{"compound": "Sc3Mn2Cu4Si6", "space_group": "Immm", "method": "PBE", "mean atomic volume [Å³ per atom]": 14.8}